BiCdClO$_2$ (P4mm) was studied in r2SCAN+D4, where its modulus of elasticity in shear equals 13 GPa and its elastic modulus (E) equals 37 GPa.

the scandium zirconium nitride Sc$_5$Zr$_3$N$_8$ (R$\bar{3}$m) was studied in r2SCAN, where its modulus of elasticity in shear equals 175 GPa and its elastic modulus (E) equals 420 GPa.

Within r2SCAN, Sr7Ir4O15 (R32) is found to have a modulus of elasticity in shear of 34 GPa and an elastic modulus (E) of 92 GPa.

ordered ZrGe$_{0.5}$Si$_{0.5}$Te (P$\bar{4}$m2) was studied in PBEsol, where its modulus of elasticity in shear equals 50 GPa and its elastic modulus (E) equals 121 GPa.

the chromium niobium oxide CrNb$_2$O$_3$ (P4/mmm) was studied in r2SCAN, where its modulus of elasticity in shear equals 140 GPa and its elastic modulus (E) equals 352 GPa.

As$_4$SbSc$_4$Y (I4/m) was studied in r2SCAN, where its modulus of elasticity in shear equals 53 GPa and its elastic modulus (E) equals 132 GPa.

NdMg2P2 (P-3m1) was studied in r2SCAN, where its modulus of elasticity in shear equals 51 GPa and its elastic modulus (E) equals 126 GPa.

Within r2SCAN, AsMo$_2$ReTe$_3$ (P$\bar{1}$) is found to have a modulus of elasticity in shear of 20 GPa and an elastic modulus (E) of 52 GPa.

Within r2SCAN+D4, Al$_4$Sb$_2$Te$_3$ (Imm2) is found to have a modulus of elasticity in shear of 22 GPa and an elastic modulus (E) of 55 GPa.

the titanium boride Ti$_{11}$B$_{10}$ (Cmmm) was studied in r2SCAN, where its modulus of elasticity in shear equals 181 GPa and its elastic modulus (E) equals 419 GPa.

ZrZn$_3$ intermetallic (Pm$\bar{3}$m) was studied in r2SCAN, where its modulus of elasticity in shear equals 44.2 GPa and its elastic modulus (E) equals 117 GPa.

ordered ScAs$_{0.5}$P$_{0.5}$ (P6$_3$/mmc) was studied in r2SCAN, where its modulus of elasticity in shear equals 65 GPa and its elastic modulus (E) equals 160 GPa.